{"compound": "fluorine-terminated m-HfO2(-111) with a F surface density of 18.3 nm⁻²", "system": "ligand transfer F* + SiFCl3 → Cl* + SiF2Cl2, which hands Cl to a top Hf atom (originally bonded to 5 F and 3 O), simulation cell with a 1.31 nm² cross-section parallel to the surface", "method": "r2SCAN+rVV10", "remark": "not checked against measurements; other bonds change too; the product has a lower form; the starting site has a lower form; the surface is metastable, as it has a lower form", "ΔE_rxn (separated reactants → separated products) [eV]": 0.74, "desorption energy of the gaseous reaction product [eV]": 0.88}
{"compound": "F-terminated Si(100)-(2×1), one F per dimer atom", "system": "etch step (*Ge)2(*GeF)SiF + F(g) → (*Ge)(*GeF)SiF2 + *Ge• (F• breaking the Si-Ge back bond, from the Si side; Ge in place of three of the site's Si neighbours), simulation cell with a 1.18 nm² cross-section parallel to the surface", "method": "r2SCAN+rVV10", "remark": "not checked against measurements; its electronic state is in doubt", "reaction energy referenced to the separated reactants [eV]": -3.92}
{"compound": "Al(CH3CH(CH2)CH3)2F* → Al(CH3CH(CH2)CH3)F* + CH3CH(CH2)CH3* on the Al-terminated NiAl(100) surface", "method": "RPBE//rev-vdW-DF2", "remark": "this method puts whole depositions too far uphill", "reaction energy at infinite separation of the adsorbed species [eV]": -0.69}
{"compound": "TiO2 in non-crystalline form", "system": "reaction Ti-O + CH3OH → Ti-OCH3 + H-O of one molecule with one Ti-O bond, one typical bond, r = 1.96 Å, θ(Ti–O–Ti) = 99°/102° to it, nearest neighbors of attacked Ti: 6 O, of leaving O: 3 Ti", "method": "PBE0-D3(BJ) on r2SCAN+rVV10 geometries", "remark": "the same calculation in r2SCAN+rVV10 missed its lab check on reaction energies; a learned potential made the glass; other bonds change too; the search is unsure in glasses with a metal; the attacked bond doesn't fully break", "energy of reaction from the separated gas molecule and glass, negative when energetically favored [eV]": 2.82}
{"compound": "phosphosilicate glass with one P to eight Si (modelled as Si32P4O74)", "system": "reaction P=O + HCl → P(Cl)-OH of one molecule with one P=O bond, at one 1.45 Å bond picked for a low transition state, with the attacked P bonded to 4 O, and the double bond's O to 1 P", "method": "rev-vdW-DF2 on r2SCAN+rVV10 geometries", "remark": "the same calculation in r2SCAN+rVV10 missed its lab check on reaction energies; the glass is a bond-switching model", "energy of reaction from the separated gas molecule and glass, negative when energetically favored [eV]": 0.61}
{"compound": "HCHO* → CH2* + O* on Ir(111) precovered with 7.8 Cl/nm²", "system": "1.03 nm² of surface per periodic cell", "method": "optB88-vdW//rev-vdW-DF2", "remark": "not checked against measurements; the layer rearranges into a higher form than its reference, and a lower one may exist; an adsorbed state may be short-lived; the search may have missed a lower arrangement of the layer", "reaction energy at infinite separation of the adsorbed species [eV]": 0.82}
{"compound": "WO3 in non-crystalline form", "system": "reaction W-O + H2 → W-H + H-O of one molecule with one W-O bond, minimum encountered when sampling such bonds", "method": "PBE0-D3(BJ) on r2SCAN+rVV10 geometries", "remark": "the same calculation in r2SCAN+rVV10 missed its lab check on reaction energies; a learned potential made the glass; its cells are open ones, with large voids; the search is unsure in glasses with a metal; reducing the cations instead may be far more favourable; the attacked bond doesn't fully break", "energy of reaction from the separated gas molecule and glass, negative when energetically favored [eV]": -0.59}
{"compound": "hydroxylated β-Ga2O3(010), with 5.8 terminal OH and 5.8 bridging OH per nm²", "system": "reaction O-H* + SiCl4 → O-SiCl3* + HCl (first ligand exchange), calculated in a cell of 1.37 square nanometers", "method": "RPBE//r2SCAN+rVV10", "remark": "not checked against measurements", "ΔE_rxn (separated reactants → separated products) [eV]": 0.06, "ΔE_rxn (separated reactants → separated products, best site found) [eV]": -0.11, "relative energy of the adsorbed product state before desorption (separated reactants = 0) [eV]": 0.17, "ΔE for desorption of the volatile product [eV]": -0.11}
{"compound": "otherwise unpassivated AlAs(110) surface", "system": "reaction Ga(C2H5)2* → GaC2H5* + H* + C2H4(g) (β-hydride elimination; the group's β H atom goes to a surface Al atom that is three or more bonds from its site) at two bonded surface atoms (Al-H and As-Ga(C2H5)2), cell cross-section 1.36 nm² parallel to the surface", "method": "RPBE//r2SCAN+rVV10", "remark": "not checked against measurements", "ΔE to the non-interacting products (reaction energy) [eV]": 0.63, "reaction energy with products still adsorbed [eV]": 0.65, "energy cost of desorbing the gaseous product from the surface [eV]": -0.01}
{"compound": "BH3* → BH2* + H* on Rh(111) precovered with 11.9 F/nm²", "system": "1.01 nm² of surface per periodic cell", "method": "r2SCAN+rVV10//rev-vdW-DF2", "remark": "not checked against measurements; the slab's lower magnetic state isn't used", "reaction energy at infinite separation of the adsorbed species [eV]": 0.23}
{"compound": "the reaction CH3N(CH)CH2* → CH3N(CH)CH* + H* on Pt(111)", "method": "r2SCAN+rVV10//rev-vdW-DF2", "remark": "not checked against measurements", "reaction energy at infinite separation of the adsorbed species [eV]": -0.10}
{"compound": "elementary reaction MoO2Br2(ads) + SiH3(ads) → MoO2Br(ads) + SiH3Br(ads) on Mo/Si-terminated tetr-MoSi2(110)", "method": "RPBE//rev-vdW-DF2", "remark": "this method puts whole depositions too far uphill", "reaction energy at infinite separation of the adsorbed species [eV]": 0.11}
{"compound": "otherwise unpassivated GaN(10-10) surface", "system": "reaction H2O(g) + CH3* → OH* + CH4(g) (exchange with a surface group; the molecule's H atom bonds to the surface group's C atom, and the rest of the molecule stays on the surface) at a surface Ga atom, with an H-terminated N neighbour, 1.32 nm² supercell", "method": "HSE06-D3(BJ)//r2SCAN+rVV10", "remark": "not checked against measurements", "ΔE_rxn from the separated reactants to the separated products [eV]": -0.74}
{"compound": "the reaction HfBr* → Hf* + Br* on Hf/N-terminated HfN(100)", "method": "RPBE//rev-vdW-DF2", "remark": "this method puts whole depositions too far uphill", "reaction energy at infinite separation of the adsorbed species [eV]": 0.46}
{"compound": "reaction Al(hfac)(CH3)* → Al(CH3)* + hfac* on Al/Cu-terminated η2-CuAl(001) (axes b < c < a)", "system": "hfac: hexafluoroacetylacetonate", "method": "optB88-vdW//rev-vdW-DF2", "remark": "this method puts whole depositions too far uphill", "reaction energy at infinite separation of the adsorbed species [eV]": 1.14}
{"compound": "α-Al2O3(0001), hydroxylated, 15.3 bridging OH groups/nm²", "system": "reaction O-H* + (O)2BCl* → (O)3B* + HCl (later ligand exchange; following O-H* + BCl3 → O-BCl2* + HCl and then O-H* + O-BCl2* → (O)2BCl* + HCl; the grafted B is bonded to two O and one OH of the surface), cell cross-section 1.37 nm² parallel to the surface", "method": "ωB97M-V//r2SCAN+rVV10", "remark": "not checked against measurements", "ΔE to the non-interacting products (reaction energy) [eV]": 0.34, "reaction energy with products still adsorbed [eV]": -0.10, "energy cost of desorbing the gaseous product from the surface [eV]": 0.44}